Computed values

crystal & symmetry & case & theory & remark & result \\
\hline
low-density amorphous InGaZnO4 (4.75 g/cm³) with one O atom replaced by N & - & O site whose first shell was Ga (1.84, 2.02 Å), In (2.25 Å) and Zn (2.35 Å), electron chemical potential at the CBM, atomic chemical potentials set by ½N2 and ½O2 & HISS & a learned potential made the glass; not checked against measurements, and a related check on crystals missed; one site in one model & E_f (q = +1) 6.08 eV; E_f (q = -1) 3.64 eV \\
tetragonal GeSi3 & P-4m2 & In_Si defect, chemically ordered alloy, 2g lattice site, coordination shell of 2 Si and 2 Ge with mean radius 2.38 Å, chemical potential limit most favourable to the defect (In: 0 eV, Si: 0 eV, pure elements taken as zero) & r2SCAN with HSE06 band edges & not checked against measurements & formation energy at the VBM for charge state 0 1.51 eV; formation energy at the VBM for charge state -1 1.56 eV; ΔHf (EF = E_VBM + Eg/2) 1.10 eV \\
β-N4Si3 & - & As_N defect, charge +1, spin 1/2, on the N site with 3 Si at a mean 1.73 Å, about C3h symmetry, nucleus: Si with 4 N at 1.72 to 1.74 Å, 3.98 Å from the atom with the most spin, mean of 6 alike & HSE06 & this charge is never the stable one; the isotropic part lacks core polarization & weakest principal silicon-29 hyperfine coupling -0.46 MHz; middle principal silicon-29 HFC value by magnitude -0.61 MHz; ²⁹Si A-tensor eigenvalue of greatest magnitude -1.15 MHz \\
gas-phase dissociation CoCp(CO)2 → CoCp(CO) + CO & - & - & CCSD(T)//ωB97X-D3(BJ) & not checked against measurements; some of this molecule's thresholds have a large triples correction & BDE at 0 K 1.92 eV \\
hydroxylated monoclinic ZrO2(-111) with 4.5 bridging OH nm⁻² & - & reaction Ru(tmm)(CO)3 → RuC7H6O3* (in which its C bonds to the surface's O; Ru(tmm)(CO)3 = tricarbonyl(trimethylenemethane)ruthenium), 1.33 nm² supercell, gas pressure 10 Pa & transition-state theory on ωB97M-V//r2SCAN+rVV10 & r2SCAN+rVV10 missed its lab check on sticking probabilities; with estimated vibrations & log10(k/s⁻¹) from the adsorbed state at 250 °C 3.3 \\
Sn at the Σ5 (210)[001] symmetric tilt grain boundary in fcc Ir & - & substitutional at Ir site, 6.05 solute atoms/nm² & r2SCAN + Landauer transport & this method missed its lab check on pure metals' clean boundaries; may not be converged & solute-induced increase in specific grain boundary resistance 0.497 fΩ m²; RA product 0.952 fΩ m²; mean reflection coefficient for electrons 66.1 %; areal Landauer conductance 0.6945 ×10¹⁵ S/m² \\
gaseous phosphoryl chloride (POCl3) & - & Cl atom (bonded to P; one of 3 alike), isolated gas-phase molecule & RPBE ΔSCF on r2SCAN+rVV10 geometries & - & chlorine 2p3/2 ionisation energy referred to the vacuum level and calibrated against one measured line 207.08 eV; Cl 2p3/2 core-level shift (CLS) from the line of Cl bound to H in gas-phase HCl -0.31 eV \\
gas-phase reaction BF3(SMe2) → BF3 + Me2S & - & - & ωB97M(2)//PBE0-D3(BJ) & this method missed its lab check & DH_298 (bond dissociation enthalpy) 39.1 kJ/mol \\